Computed values

optB88-vdW gives Hf2GaC [R3m] (remark: doubtful: it includes the strain energy of another functional's geometry) an E_form of -0.9 eV per atom. DFT (PBEsol) predicts that monoclinic Pt4Ta2Zr2SiGe3 [Pm, monoclinic] (1 + 1 superlattice) has a volume of 16 Å³ per atom.